According to HSE06 on r2SCAN geometries, a primary W recoil in WSe2 (tungsten diselenide) (2H polytype, 6-fold Se-coordinated, 150-atom supercell at 0 K, r2SCAN+rVV10 lattice constants, recoil ~3° off a bond axis, pointing away from that neighbour, 42° from the nearest bond direction, 47° from the c axis, impact parameter 1.4 Å to the Se atom 3.9 Å ahead, single trajectory at a 24.8 eV recoil) (remark: not checked against measurements; run without spin, though a magnetic state lies lower) has a stored energy of the relaxed damage of 10.48 eV.

At the RPBE on r2SCAN geometries level, a primary Al recoil in AlF3 (aluminum fluoride) (α-AlF3 structure, struck atom bonded to 6 F, 176-atom cell, T = 0 K, recoil along [-0.73 1 -0.27 0.68] (four-index hexagonal axes), 43° off the nearest bond vector, passing 0.8 Å from the F atom 3.6 Å ahead, one 29.7 eV recoil run) (remark: not checked against measurements) shows a stored energy of the relaxed damage of 6.14 eV.